Computed values

| Compound | Space group | System | Functional | Result |
|---|---|---|---|---|
| PtTe6V2 | C2/m | two-dimensional crystal, 1 monolayer | HSE06+D3(BJ) | near-Fermi-level density of states (DOS, window half-width ≈ 0.2 eV) 0.267 states/eV per atom; spin polarization ratio near the Fermi energy 11.43 %; maximum spin magnetic moment on a single atom 1.979 μB |
| Co2Pt | - | film with its surfaces parallel to the (001) planes, ≈11 Å thick, Co → Fe substitution at the outermost Co sites | mBEEF | near-Fermi-level density of states (DOS, window half-width ≈ 0.2 eV) 0.804 states/eV per atom; maximum spin magnetic moment on a single atom 3.234 μB |